Fr3RhO3 (P21/m) by r²SCAN+rVV10 => avg. Bader vol. (Fr) 37.7 Å^3, avg. Bader vol. (Rh) 21.4 Å^3, avg. Bader vol. (O) 16.9 Å^3
Ba3Sr2Pd (Immm) by DFT (r2SCAN) => avg. Bader vol. (Ba) 44.7 Å^3, avg. Bader vol. (Sr) 71.9 Å^3, avg. Bader vol. (Pd) 43.7 Å^3